First-principles data

| Formula | System | Method | Charge on the P atom from Hirshfeld population analysis (HPA) [e] | Least positive Hirshfeld charge on one ethylmethylamido ligand [e] | Most positive Hirshfeld charge on one ethylmethylamido ligand [e] | Total Hirshfeld charge on the hydroxido ligand [e] |
|---|---|---|---|---|---|---|
| gaseous P(NEtMe)2(OH) | name: bis(ethylmethylamino)(hydroxy)phosphine | ωB97X-D3(BJ) | 0.23 | -0.08 | -0.06 | -0.09 |